According to DFT (r2SCAN), Sc3Hf2ZrRu6 (Immm) has a density of 9.928 g/cm³, an average distance from each atom to its closest neighbor of 2.773 angstrom, a cell parameter a of 4.546 angstrom, a lattice parameter b of 6.420 angstrom, a c lattice constant of 13.63 angstrom and a mean separation ⟨d⟩ between zirconium and its 8 closest neighbors of 2.786 angstrom. According to DFT (r2SCAN), Mg2Mn5Se2Te5 (R3m) (remark: not the ground state) has a density of 4.331 g/cm³, an average distance from each atom to its closest neighbor of 2.683 angstrom, a cell parameter a of 4.425 angstrom, a c lattice constant of 75.91 angstrom and a mean bond length between the Mn site and its 4 nearest neighbours of 2.718 angstrom.